Computed values

[GGA-PBEsol] Ca3SnH2 in Cmcm, neutral vacancy on the Sn sublattice (V_Sn), calculated in a cell of 24 atoms (remark: doubtful: the moment doesn't fit the electron count, so bands are partly filled on this k-mesh): net spin magnetization integrated over the cell = 0.956 Bohr magnetons, maximum spin magnetic moment on a single atom = 0.031 Bohr magnetons
[GGA-PBEsol] YGaAl2N4 in P-42m, Cd incorporated on the Al sublattice (Cd_Al), sublattice concentration 1/8 (remark: doubtful): net spin magnetization integrated over the cell = 0.448 Bohr magnetons, maximum spin magnetic moment on a single atom = 0.039 Bohr magnetons